First-principles data

DFT-r2SCAN run on monoclinic HfO2, Ba atom occupying a Hf lattice site paired with a Sn atom occupying a Hf lattice site, lowest formation energy configuration for each q (remark: not checked against measurements) finished: transition level ε(2-/-) measured from the VBM = 1.11 eV, pressure coefficient of the energy separation from the VBM up to the (-1/-2) level = 14 meV/GPa, rate of change with pressure of E_C − E_T for the (-1/-2) level = -9 meV/GPa
r2SCAN+rVV10 run on ZnS, layered hexagonal, buckling suppressed by constraint, Mg dopant on 4.17% of cation sites, cell and ions relaxed to zero stress, single Zn46Mg2S48 SQS cell finished: average Bader charge of Zn = 1.00 e, average Bader charge of Mg = 1.69 e, average Bader charge of S = -1.03 e
HISS run on near-interface V_Al in a pseudomorphic Al0.5Ga0.5N/GaN(0001) heterostructure, 1.6 Å into Al0.5Ga0.5N from interface 1, Ga-face (0001) GaN against Al0.5Ga0.5N, site bonded to 4 N (remark: one site in one model; a metastable level in HSE06; a broken-symmetry spin state; the same calculation in HSE06 missed its lab check) finished: Fermi level position above the GaN VBM where the stable charge state changes between +1 and 0 = 1.42 eV
r2SCAN+rVV10 run on TiN(111), Ti-terminated, no adsorbates, etch step SF6(g) → 6 F (each on 3 Ti) + S (on 3 Ti) (SF6 breaking its S-F bond), surface area of 0.93 nm² per cell (remark: not checked against measurements; r2SCAN+rVV10's magnetism here may be an artefact) finished: energy change from the separated reactants to the product = -24.75 eV
HSE06 on r2SCAN geometries run on amorphous In-Ga oxide (In:Ga = 1:1), O atom (bonded to 2 In and 1 Ga at 1.82 to 2.11 Å), defect-free, quenched sample 7 (remark: such values missed their lab check; a learned potential made the glass) finished: ¹⁷O quadrupolar coupling constant C_Q = 5.93 MHz
r2SCAN on r2SCAN+rVV10 geometries run on 0.25 ML O(hcp)/Ru(0001)-(2×2), Cl atom (bonded to Si, and to Ru of the surface) of intact adsorbed SiMeCl3, areal coverage of 0.99 per square nanometer (remark: at best metastable, as a reacted form is lower) finished: Q_Bader of Cl (ground state) = -0.71 e, QTAIM charge of Cl in the presence of the core hole, including the hole's charge = -0.11 e, adsorbate's uptake of Bader electrons in response to core ionisation (overstates the charge transfer) = 0.38
DFT-PBEsol run on Bi_5 on Mo(110)-(2×1)-O (0.5 ML, threefold hollow sites), most stable configuration found, no reaction with the surface (remark: the same calculation in r2SCAN+rVV10 missed its lab check; a larger cell may hold a lower, longer shape; rests on an intact structure that is metastable against reacting with the surface; the flat form isn't level) finished: average adatom–adatom binding energy per atom of the cluster, isolated-adatom reference (positive = attractive) = -0.16 eV, reaction energy for cluster(N) → cluster(N−1) + isolated adatom, all adsorbed = -0.02 eV, per-atom atomization energy of the supported cluster, to free atoms and the bare surface = 3.11 eV, splitting energy into 3-atom + 2-atom adsorbed clusters = -0.68 eV
LAK on r2SCAN geometries run on amorphous Ga-Zn oxide (Ga:Zn = 1:5), Zn atom (bonded to 4 O; 3.08 Å from the defect) at an O vacancy holding one H (charge +1; as H on metal; the missing O was bonded to 4 Zn; nearest metals Zn at 1.9 Å, Zn at 2.0 Å, Zn at 2.0 Å, Zn at 2.4 Å and Zn at 3.1 Å) (remark: such values missed their lab check; a learned potential made the glass) finished: ⁶⁷Zn NMR quadrupolar coupling parameter C_Q = -18.0 MHz